Computed values

formula  space group  case  method  result
hexagonal Zn₃Li  P6₃/mmc, #194  -  r²SCAN  V/N 14 Å³ per atom
orthorhombic GaSc₂P  Cmcm, #63  -  r2SCAN+D3(BJ)  E_f -1.2 eV per atom
MnGa2Se4  I-4  -  PBEsol  net spin moment 0.7 μ_B/atom
orthorhombic B₃NP₂  Imm2, #44  -  M11-L  harmonic average of the effective mass of holes over crystal directions 0.294 m_0
monoclinic Sr₆AsN  C2/m, #12  -3% axial strain along [100] at fixed cross-section  TASK  density of states within about 0.2 eV of the Fermi energy 0.700 states/eV per atom
hexagonal MoW₃C₄  P6̄m2, #187  -  PBEsol  E_f -0.2 eV per atom
trigonal TlCdCsCl₆  P312, #149  biaxially strained by -0.75% in the (0001) plane  MACE-MPA-0 (machine-learned potential)  strain energy per atom 0.406 meV atom⁻¹; average in-plane stress (tensile positive) -0.233 GPa
tetragonal AuIr₂Ti  P4/mmm, #123  -  r²SCAN  room-temperature resistivity 23 μΩ cm